Simulation summary

ωB97M-V//ωB97X-D3(BJ) gives the gas-phase dissociative ionization e⁻ + Ru(EtCp)(CO) → Ru(CO) + EtCp⁺ + 2 e⁻ (remark: not checked against measurements; a ground state's spin is unsure) a minimum energy thermochemically required for the reaction at 0 K of 11.51 eV.

HSE06 on r2SCAN geometries predicts that an O atom (bonded to 1 In and 2 Zn; 2.67 Å from the defect) at an O vacancy holding two H (charge +2; as one H on metal and a hydroxyl; the missing O was bonded to 2 In and 2 Zn; nearest metals In at 2.0 Å, Zn at 2.5 Å, In at 2.8 Å, Zn at 3.1 Å and Zn at 3.5 Å) in amorphous mixed oxide of indium, gallium and zinc in the atomic proportions 1:1:2 (remark: such values missed their lab check; a learned potential made the glass) has a ¹⁷O quadrupole coupling constant (C_Q) of 5.28 MHz.